Simulation summary

hybrid DFT (HSE06) predicts that Mg4NbSO4 (I4/m) has a calculated band-gap energy of 0.0 eV.